Calculated properties

crystal & symmetry & functional & calculated density [g/cc] & energy relative to the most stable decomposition products [meV per atom] & cohesive energy [eV atom⁻¹] \\
\hline
Cs2NaBiCl6 & Fm-3m & r2SCAN & 3.67 & -11 & 3.13 \\